DFT results

* Ta<sub>2</sub>S<sub>3</sub> (110) surface (P2<sub>1</sub>/m), d<sub>slab</sub> = 8.6 Å: HSE03 calculated energy band gap 0.43 eV
* FePtNi, thin (100)-oriented layer, ≈8-Å-thick layer with the outermost Fe substituted by Pd, indices in the ordered crystal's lattice basis: PBEsol density of states within about 0.2 eV of the Fermi energy 1.023 states/eV per atom, spin polarization near E<sub>F</sub> -40.99 %, largest local spin magnetic moment μ<sub>spin</sub> 3.002 μB
* Sc3Pt2Ga3 (P-62m), (10-10) surface, 18.3 Å film: r²SCAN work function Φ 3.68 eV
* Mg5Si3 (Fmmm), As substituting for Si (5-fold site), 1 in 12: r²SCAN unit-cell edge length a 9.532 Å, cell length b 9.536 Å, c 13.61 Å, average distance from the impurity site to its closest neighbour 2.425 Å, lattice volume change on a per-atom basis 0.077 %
* Rh4Pt (I4/m), (001) surface, 7.6 Å film: LDA work function Φ 5.62 eV
* Pd<sub>3</sub>In (Pm-3m): r2SCAN+SOC density of states within about 0.2 eV of the Fermi energy 0.727 states/eV per atom, Fermi-surface average of v<sub>F</sub> 3.736 10⁵ m/s
* LiHoSe<sub>2</sub> (R-3m): PBEsol unit-cell edge length a 4.011 Å, c 18.96 Å, density 6.220 g/cm3, average nearest-neighbour interatomic distance 2.795 Å, shortest interatomic distance 2.787 Å
* MgMnGe (100) surface (P4/nmm), d<sub>slab</sub> = 3.8 Å: PBEsol work function Φ 4.13 eV